Task: estimate the PBEsol ΔSCF on r2SCAN+rVV10 geometries result for a surface Ga atom (bonded to 3 N, and to C of the adsorbate; 0.1 Å below the adsorbate-free surface's top heavy atom) beside intact adsorbed acetylacetone (enol) on bare, unpassivated (10-10) GaN (coverage 1.01 per nm²) (remark: its lab check passed, but had no case like this; at best metastable, as a reacted form is lower).
Answer: gallium 2p3/2 core-electron binding energy shift (ΔCEBE) from the same level in the substrate 0.43 eV

Q: What does PBEsol ΔSCF on r2SCAN+rVV10 geometries give for a surface Ga atom (bonded to 3 As, and to N of the adsorbate; 0.4 Å below the adsorbate-free surface's top heavy atom) beside intact adsorbed N2H4 on bare, unpassivated (110) GaAs (coverage 0.74 per nm²) (remark: its lab check passed, but had no case like this)?
A: The gallium 2p3/2 core-electron binding energy shift (ΔCEBE) from the same level in the substrate is 0.05 eV.

Task: estimate the PBEsol ΔSCF on r2SCAN+rVV10 geometries result for a surface Ga atom (bonded to 3 O, and to 2 F of the adsorbate; 0.1 Å above the adsorbate-free surface's top heavy atom) beside reacted MoF6 (split into F4Mo (on Ga and O) and 2 × F (on Ga)) on beta-Ga2O3 (010) (clean surface) (coverage 0.73 per nm²) (remark: its lab check passed, but had no case like this; the surface is metastable, as it has a lower form; other products may be lower).
Answer: gallium 2p3/2 core-electron binding energy shift (ΔCEBE) from the same level in the substrate 0.91 eV